DFT results

According to r²SCAN with HSE06 band edges, Tb deposited on CdSe(101̄0) (remark: this method failed a lab check: a barrier's change between two contacts on one III–V crystal; this method failed a lab check: a barrier's change between two nitrides or other such compounds on Si or Ge; 4f levels left out) has an n-type barrier height of -0.32 eV and a p-type barrier height of 1.73 eV.

According to r²SCAN+rVV10 with HSE06 band edges, β-MoTe₂(001) on a cubic Mg₂Sn(111) substrate (remark: this method failed a lab check: a barrier's change between two metals on one substrate) has an n-type barrier height of 0.31 eV and a p-type barrier height of -0.26 eV.

At the r²SCAN+rVV10 with HSE06 band edges level, R3m NiS(02-21) on I4/mmm Ca2ZnN2(001) (remark: this method failed a lab check: a barrier's change between two metals on one substrate) shows an n-type barrier height of 1.23 eV and a p-type barrier height of 0.37 eV.

According to r²SCAN+rVV10 with HSE06 band edges, the interface between Os(0001) and YPO₄(100) has an n-type barrier height of 3.93 eV.

According to r²SCAN with HSE06 band edges, Er deposited on Cd₂SeTe(001) (remark: this method failed a lab check: a barrier's change between two contacts on one III–V crystal; this method failed a lab check: a barrier's change between two nitrides or other such compounds on Si or Ge; 4f levels left out) has an n-type barrier height of -0.22 eV and a p-type barrier height of 1.31 eV.

According to r²SCAN with HSE06 band edges, Zr₂Ga deposited on AlGaN₂(101̄0) (remark: this method failed its lab check) has an n-type barrier height of 1.51 eV and a p-type barrier height of 2.67 eV.

According to r²SCAN with HSE06 band edges, Ru₂Si deposited on Ga₂AsP(001) (remark: this method failed a lab check: a barrier's change between two contacts on one III–V crystal; this method failed a lab check: a barrier's change between two nitrides or other such compounds on Si or Ge) has an n-type barrier height of 1.16 eV and a p-type barrier height of 0.65 eV.

According to r²SCAN with HSE06 band edges, NiSi₂ deposited on Si(001), with interfacial As (remark: this method failed its lab check) has an n-type barrier height of -0.07 eV and a p-type barrier height of 1.19 eV.

At the r²SCAN+rVV10 with HSE06 band edges level, fcc Pt(100) on a tetragonal CdSiAs₂(110) substrate (remark: this method failed a lab check: a barrier's change between two metals on one substrate) shows an n-type barrier height of 0.40 eV and a p-type barrier height of 1.06 eV.

At the r²SCAN with HSE06 band edges level, Fe₃Si deposited on c-BN(001) (remark: this method failed its lab check) shows an n-type barrier height of 3.38 eV and a p-type barrier height of 2.40 eV.

According to r²SCAN+rVV10 with HSE06 band edges, fcc Au(111) on a monoclinic Al₂Ge₂O₇(111̄) substrate (remark: this method failed a lab check: a barrier's change between two metals on one substrate) has an n-type barrier height of 1.72 eV and a p-type barrier height of 3.94 eV.

At the r²SCAN with HSE06 band edges level, Ca5Si3 on Si(001), with segregated C (remark: this method failed its lab check) shows an n-type barrier height of 0.91 eV and a p-type barrier height of 0.21 eV.

According to r²SCAN+rVV10 with HSE06 band edges, α-MoB(001) on a tetragonal MgF₂(100) substrate (remark: this method failed a lab check: a barrier's change between two metals on one substrate) has an n-type barrier height of 2.93 eV and a p-type barrier height of 6.71 eV.

According to r²SCAN with HSE06 band edges, TiPdGe deposited on O-terminated diamond(111) (remark: this method failed its lab check) has an n-type barrier height of 3.09 eV and a p-type barrier height of 2.21 eV.

At the r²SCAN+rVV10 with HSE06 band edges level, tetragonal Co₂B(101) on an orthorhombic BaTiO₃(100) substrate (remark: this method failed a lab check: a barrier's change between two metals on one substrate) shows an n-type barrier height of 0.50 eV and a p-type barrier height of 3.01 eV.

At the r²SCAN+rVV10 with HSE06 band edges level, β-W(100) on a rock-salt TbN(100) substrate (remark: this method failed a lab check: a barrier's change between two metals on one substrate; 4f levels left out) shows an n-type barrier height of -0.32 eV and a p-type barrier height of 1.05 eV.

At the r²SCAN+rVV10 with HSE06 band edges level, hexagonal Tc(0001) on a monoclinic ZnWO₄(010) substrate (remark: this method failed a lab check: a barrier's change between two metals on one substrate) shows an n-type barrier height of 0.39 eV and a p-type barrier height of 3.95 eV.

At the r²SCAN with hybrid band edges level, a-HfO₂ on an InP substrate (remark: a learned potential made the glass; this method failed its lab check) shows an electron barrier height of 2.655 eV and a hole barrier height of 2.249 eV.

According to r²SCAN, bismuth replacing germanium or silicon at the interface of CoSi₂(001) on Si₀.₅Ge₀.₅(001) (1.62×10¹⁴ per cm²) (remark: a lone dopant may differ; an idealized interface; this method failed its lab check) has an electron Schottky barrier height of 0.29 eV and a valence-band Schottky barrier of 0.31 eV.

At the r²SCAN+rVV10 with HSE06 band edges level, cubic TaIr₃(111) on an orthorhombic SiS₂(100) substrate (remark: this method failed a lab check: a barrier's change between two metals on one substrate) shows an n-type barrier height of 2.05 eV and a p-type barrier height of 1.83 eV.

According to r²SCAN+rVV10 with HSE06 band edges, Fm-3m Al(100) on Pnma CaTiO3(010) (remark: this method failed a lab check: a barrier's change between two metals on one substrate) has an n-type barrier height of 0.23 eV and a p-type barrier height of 3.69 eV.

According to r²SCAN with HSE06 band edges, Mg on ZnTe(110) (remark: this method failed a lab check: a barrier's change between two contacts on one III–V crystal; this method failed a lab check: a barrier's change between two nitrides or other such compounds on Si or Ge) has an n-type barrier height of 0.79 eV and a p-type barrier height of 1.17 eV.

At the r²SCAN with hybrid band edges level, a-Hf₀.₇Pr₀.₃O₁.₃₅N₀.₃₄ on a GaN substrate (remark: a learned potential made the glass; this method failed a lab check: barrier for electrons; 4f levels left out) shows an electron barrier height of 1.38 eV.

According to r²SCAN with HSE06 band edges, ReB2 on Si(001) (remark: this method failed its lab check) has an n-type barrier height of 0.46 eV and a p-type barrier height of 0.66 eV.